Calculated properties

HISS run on Ti2MoSb (P4/mmm) finished: theoretical energy gap = 0.00 eV
r2SCAN+D3(BJ)-ATM run on Y2CBr2 (R-3m), free-standing 2D crystal, 3-layer finished: theoretical energy gap = 1.18 eV